formula; system; method; remark; mean phonon-defect scattering rate from the force-constant change alone (1 THz) [ns⁻¹]; mean phonon-defect scattering rate from the force-constant change alone (1.5 THz) [ns⁻¹]; mean phonon-defect scattering rate from the force-constant change alone (2 THz) [ns⁻¹]; mean phonon-defect scattering rate from the force-constant change alone (3 THz) [ns⁻¹]; mean phonon-defect scattering rate from the force-constant change alone (4 THz) [ns⁻¹]; mean phonon-defect scattering rate from the force-constant change alone (6 THz) [ns⁻¹]
wurtzite gallium nitride; Sb-on-Ga substitution, defects of charge +2 at 1 × 10²⁰ cm⁻³, no scattering by free electrons or holes; r²SCAN + T-matrix and Boltzmann transport; "this method missed its lab check on dopants that give free carriers; the defect's scattering is probably a little low"; 0.0081; 0.051; 0.19; 1.2; 8.0; 26